water molecule taken up intact or as two OH groups by amorphous InGaZnO$_{4}$ formed by cooling at 3 kelvin per picosecond, at a site beside a void where it rests at charge 0 as two hydroxyls, with O bonded to Ga at 1.92 Å, Zn at 1.96 Å, and O bonded to Ga at 1.92 Å, Zn at 2.06 Å, In at 2.28 Å; HSE (remark: a learned potential made the glass; not checked against measurements, and a related check on crystals missed; one site in one model); energy change on splitting the molecule into two hydroxyl groups: -0.86 eV
Cl/Cu(100) at a coverage of 1.0 atoms/nm², recoil ejection of Cl from the surface, 1.01 nm² slab at 0 K, outermost Cl launched along the outward normal, 4 bonds to substrate Cu; r2SCAN molecular dynamics (remark: not checked against measurements; the fragment may still share charge with the slab where its flight was stopped); estimated final outward KE of ejected Cl following a recoil of 3.771 eV: 0.10 eV
vdW heterobilayer (top layer PtSe$_{2}$, bottom layer ZrS$_{2}$, 0° twist, AbC AbC stacking), stacking listed bottom to top, anions in uppercase, layers strained to a common in-plane lattice constant; rev-vdW-DF2 with spin-orbit coupling (remark: not checked against measurements); VBM energy at 0.17 of the way from Γ to K, with the vacuum level above the slab set to zero: -5.622 eV; share of the VBM partial charge density in layer 1 from the bottom: 6 %; share of the VBM partial charge density in layer 2 from the bottom: 94 %; vacuum-aligned CBM at M (top-side vacuum reference): -5.430 eV; layer 1 character of the conduction-band minimum (bottom layer = 1): 98 %; layer 2 character of the conduction-band minimum (bottom layer = 1): 2 %
bare Mo(110) versus α-cristobalite SiO2(101) with 4.9 NH2 per nm², initial uptake of MoCl5 after the inhibitor aniline (100 Pa; a layer with a one-molecule gap in each cell wherever it stays), precursor at 10 Pa; transition-state theory on rev-vdW-DF2//r2SCAN+rVV10 (no better than guessing on published processes) (remark: this method missed its lab check on sticking probabilities; first steps on ideal surfaces, not a film's selectivity; the slab has a lower form; this approach missed its lab check on selectivity; uptake on Mo(110) may be too high); log10 of the uptake rate on Mo(110) over that on aminated cristobalite (250 °C): 0.0; log10 of the uptake rate on Mo(110) over that on aminated cristobalite (400 °C): 0.1; log10 of the uptake rate on Mo(110) over that on aminated cristobalite (550 °C): 0.7
gaseous MoCp(CO)⁺, triplet, cation of: carbonyl(cyclopentadienyl)molybdenum; ωB97M-V//ωB97X-D3(BJ) (remark: the singlet is spin-contaminated, so the true gap is probably about twice this); S–T gap E$_{singlet}$ − E$_{triplet}$ (without ZPVE): 0.20 eV
alpha-cristobalite SiO$_{2}$ (101) surface, single silanol coverage 4.9 /nm², reaction O-H* + SiMe2(NMe2)2 → O-SiMe2(NMe2)* + HNMe2 (first ligand exchange), surface supercell of 1.63 nm²; rev-vdW-DF2//r2SCAN+rVV10 (remark: not checked against measurements; includes a rearrangement after desorption; the by-product is still bonded); desorption energy of the volatile product: -0.52 eV
thermal ALD of Ir on Ir(111) from Ir(acetylacetonate)(CO)$_{2}$, followed by SiH$_{4}$, doses: 10 Pa for 2 s then 100 Pa for 10 s, with 5 s purges, acac: acetylacetonate; a mean-field microkinetic model on optB88-vdW//rev-vdW-DF2 (worse than guessing on published processes) (remark: this model missed its lab check; the model has no sink for the precursor's carbon, so any that stays limits growth; no growth of Ir, with solid Si favoured; that may be false, as this functional puts deposition too far uphill); net areal density of Ir atoms added per cycle at 100 °C: 0.00 atoms/nm²; net areal density of Ir atoms added per cycle at 200 °C: 0.00 atoms/nm²
bare α-Al2O3(0001), O atom (bonded to H and C; donating an H bond to O) of intact adsorbed CF3COOH, coverage 0.73 per nm²; r2SCAN+rVV10 (remark: at best metastable, as a reacted form is lower; a bond of the surface opens); r(O-H): 1.00 Å; r(O-C): 1.35 Å; H-to-acceptor separation in the H bond donated to oxygen: 1.62 Å; vertical distance above the highest heavy atom of the adsorbate-free surface: 2.1 Å
gas-phase reaction WCp2H2 + NH3 → WCp2H(NH2) + H2; transition-state theory on ωB97M-V//PBE0-D3(BJ) (remark: not checked against measurements; the barrier from the reactants' complex may be much higher); log10(k$_{obs}$/s⁻¹) under pseudo-first-order conditions, 100 Pa co-reactant, 200 °C: -25.9; log10(k$_{obs}$/s⁻¹) under pseudo-first-order conditions, 100 Pa co-reactant, 300 °C: -20.8; log10(k$_{obs}$/s⁻¹) under pseudo-first-order conditions, 100 Pa co-reactant, 400 °C: -17.2
a free-standing (-111) film of 3 cation layers cut from monoclinic (P21/c) ZrO2, bare; r2SCAN+rVV10 (remark: not checked against measurements); out-of-plane distance between metal-ion layers 1 and 2, numbered from each free surface and averaged over the two: 3.178 Å
a-TiO$_{2}$, one H2 molecule, at the bottleneck of one simulation cell, within a ring of 5 Ti and 5 O, centered 1.67 Å from the nearest atom of the unperturbed glass, shortest contact H···O 2.03 Å; r2SCAN on r2SCAN+rVV10 geometries (remark: not checked against measurements; a learned potential made the glass; for the intact gas, which may also react with the glass); gas permeation barrier, taken as the maximum insertion energy along the easiest path through the glass with respect to the free gas: 1.33 eV; activation energy for diffusion, from the most stable site to the top of the easiest path through the glass: 1.22 eV
(Zn, Zr)-codoped w-AlN with Zn on 16.7% and Zr on 16.7% of cation sites, stress-free, Al$_{32}$Zn$_{8}$Zr$_{8}$N$_{48}$ SQS supercell, one configuration; r²SCAN (remark: the same calculation in r2SCAN+rVV10 missed its lab check); ordinary component of the high-frequency dielectric tensor, E ⊥ c: 5.21; ε$_{∞}$ parallel to c: 5.40
gas-phase dissociation TiCl3(SMe)⁻ → TiCl3 + SMe⁻; ωB97M-V//ωB97X-D3(BJ) (remark: not checked against measurements; unsure, as CCSD(T) disagrees); E$_{diss}$ at 0 K: 3.49 eV
*CH$_{2}$NH$_{2}$ → *CHNH$_{2}$ + *H on NiSi$_{2}$(111) (Si-terminated); optB88-vdW//rev-vdW-DF2 (remark: the same calculation in rev-vdW-DF2 missed its lab check); activation energy from the adsorbed reactant: 1.30 eV
interstitial fluorine at the coincidence interface joining the (110) face of tetragonal MoSi$_{2}$ to the tantalum-terminated (0001) face of TaN in the WC structure, A = 0.71 nm² per solute, coincidence lattice of 4:9 surface meshes, azimuthal rotation 0.1°, TaN strained by 2.8% and 2.5%; r²SCAN (remark: this method missed its lab check; an idealized interface, with no sites tried inside the TaN; the host has moments that may be an artifact; the conductor would break within itself first); Rice-Wang change in work of separation per solute atom, solute on the TaN fracture surface (negative if embrittling): -3.63 eV; change in work of separation per unit area, solute on the TaN fracture surface: -0.82 J/m2
Si(100)-(2×1), with one NH2 and one H on each dimer, and every NH2 on the same side of the row, Cl atom (no bond to the surface; accepting 2 H bonds from N) of reacted Cl2 (split into Cl (on Si) and Cl (with no bond to the surface)), coverage 0.85 per nm²; PBEsol ΔSCF on r2SCAN+rVV10 geometries (remark: other products may be lower); Cl 2p3/2 core-electron binding energy (CEBE) from the adsorbate-free substrate's vacuum level on a scale anchored to one measured line: 201.08 eV
the aqueous half-reaction [Cu(OH)4]⁻ + H2O + H⁺ + e⁻ ⇌ [Cu(OH)3(H2O)2]⁻; PBE0-D3(BJ)/SMD//B3LYP-D4 with 12 explicit outer waters (remark: the method's mean absolute error on like measurements is 0.19 V); standard half-cell reduction potential versus SHE: 1.92 V
gas-phase reaction GeMe(OH)3 → Ge(OH)3 + Me; a collision-limit estimate on ωB97M(2)//PBE0-D3(BJ) (remark: not checked against measurements); upper limit of log10 k∞ (k∞ in s⁻¹) at 200 °C: -19.8; upper limit of log10 k∞ (k∞ in s⁻¹) at 300 °C: -13.1; upper limit of log10 k∞ (k∞ in s⁻¹) at 400 °C: -8.4
gaseous Ti(NMe2)(OH)2, name: (dimethylamido)dihydroxotitanium; B2GP-PLYP-D3(BJ)//ωB97X-D3(BJ) (remark: not checked against measurements); ionization energy without geometry relaxation: 6.47 eV; adiabatic ionization energy (AIE): 6.35 eV
reaction Rh(acac)* + O* → Rh* + CH3C(O)2CHC(CH3)O* on Rh(111), acac: acetylacetonate; rev-vdW-DF2 (remark: this method missed its lab check; the saddle is only one stage's, and another may be higher; DFT didn't follow the whole path); activation energy relative to the separately adsorbed reactants: 1.37 eV
SiH2CH3 adsorbed on Si-terminated NbSi2(10-12); rev-vdW-DF2; net adsorbate charge (Bader partitioning of the electron density): -0.37 e; adsorption-induced work function shift Δφ for a surface area of 1.53 nm² per adsorbate: -0.28 eV; maximum harmonic vibrational wavenumber of the adsorbate: 3033 cm⁻¹
argutite (germanium dioxide), N-on-O substitution ($\mathrm{N_{O}}$), neutral charge state with 1 unpaired electron; r²SCAN; d_N–Ge (2 nearest Ge): 1.92 Å; k$_{stretch}$(N–Ge) for the 2 nearest Ge atoms: 11.5 eV/Å²; separation between nitrogen and its 3rd closest neighbouring germanium atom: 1.93 Å; spring constant for stretching between nitrogen and the 3rd closest germanium atom: 10.5 eV/Å²
ordered Ge$_{0.25}$Si$_{0.75}$ [P-4m2], P-on-Ge substitution ($\mathrm{P_{Ge}}$), alloy with ordered site occupancies; r²SCAN (remark: may be far off, from a poor partition); Bader charge of the P atom in charge state +1: -1.59 e
amorphous Ta$_{2}$O$_{5}$ film surface with an areal OH density of 4.7/nm², reaction O-[C3H9Si]* + Ru(EtCp)2 → O-Ru(EtCp)* + [C3H9Si]EtCp (Ru(EtCp)2 = bis(ethylcyclopentadienyl)ruthenium) at a full inhibitor layer of (dimethylamino)trimethylsilane (bound by SiMe3(NMe2) + H* → SiC3H9* + C2H7N; 3.9 per nm²), cell footprint 1.27 nm², gas pressure set to 10 Pa; transition-state theory on optB88-vdW//r2SCAN+rVV10 (remark: not checked against measurements; from a constrained structure, not a true saddle; one patch of a glass that a learned potential made; the slab has a lower form; with estimated vibrations); log10 of the reactive uptake coefficient at 250 °C: -60.6